PBEsol predicts that the (110) face of V3PdCu intermetallic [No. 107] (6.4 Å film) has a density of electronic states g(E) within roughly 0.2 eV on either side of the Fermi level of 1.070 states/eV per atom.
MACE-MPA-0 (machine-learned potential) predicts that Au substituting for Ag (9-fold site) in MgAgSb [I-4c2] (1 in 8) has a ΔE_sub of -0.41 eV.
r2SCAN gives a Se_{N} center (4-fold site) in Hf2N2O [No. 11] (1 in 16) a cell length a of 4.317 angstrom, a unit-cell edge length b of 3.443 angstrom, a c lattice constant of 8.753 angstrom, a mean dopant–neighbour distance over the 4 closest atoms of 2.569 angstrom and a relative variation of the volume per atom of 3.001 %.
r2SCAN gives the (100) face of lutetium silver telluride (LuAgTe2) [No. 113] (6.9 Å film) a γ_surf of 0.38 J/m^2.